Crystal & Space group & Case & Method & Remark & Result \\
\hline
La2TaNbO8 & C2 & +1.6% biaxial strain in the (100) plane & PBE0 & - & calculated lowest direct band-gap energy E$_{dir}$ 6.435 eV \\
Cr3Si-type Nb$_{3}$Pt & - & - & optB88-vdW & - & N(E) within ~0.2 eV of E$_{F}$ 1.312 states/eV per atom \\
Ge1 Si5 Sn2 & Ima2, orthorhombic & - & WC & doubtful: it includes the strain energy of another functional's geometry & ΔE relative to the Amm2 configuration 7.483 meV atom⁻¹ \\
Hf3 N4 Y2 & P$\bar{3}$m1, trigonal & at the lattice parameters of Sc$_{2}$Hf$_{3}$N$_{4}$ & BEEF-vdW & doubtful & N(E) within ~0.2 eV of E$_{F}$ 0.323 states/eV per atom \\